FeCl2 (R-3m): theory against experiment

Bulk modulus
- calculated, rev-vdW-DF2: 27.8 GPa
- calculated, optB88-vdW: 30.31 GPa
- expt.: 35.3 GPa

Density
- calculated, rev-vdW-DF2: 3.45 g/cm³
- calculated, r²SCAN+rVV10: 3.32 g/cm³
- expt.: 3.16 g/cm³ (CdCl2 type, artificial material)
- expt.: 3.212 g/cm³ (lawrencite, X-ray)